How well do first-principles methods describe U5Sb4 (P63/mcm)?

Density: measured: 12.14 g/cm³ (hexagonal) | calculated: r²SCAN+rVV10 11.31 g/cm³